First-principles data

Task: estimate the rev-vdW-DF2 result for the Ir(CH2CHCH2)2* + H* → Ir(CH2CHCH2)* + CH3CHCH2* step on the (100) surface of Ir (remark: this method missed its lab check; only an estimate, as no saddle converged).
Answer: activation barrier from the separately adsorbed reactants 1.37 eV

Task: estimate the RPBE result for an isolated Ge adatom on the clean, W-terminated WC(0001) surface (remark: not checked against measurements).
Answer: adsorption energy from the free atom (negative if bound) -3.963 eV